Simulation summary

Within r2SCAN, tetragonal VAg3Au12 (P4/mmm) is found to have a magnitude of the V spin magnetic moment with spin-orbit coupling of 2.57 μ_B. Within r2SCAN+U+rVV10, K3Tl3CrBr8 (C2/m) is found to have a magnitude of the Cr spin magnetic moment with spin-orbit coupling of 3.62 μ_B and a net spin moment μS from a spin-orbit calculation of 4.00 μB per formula unit.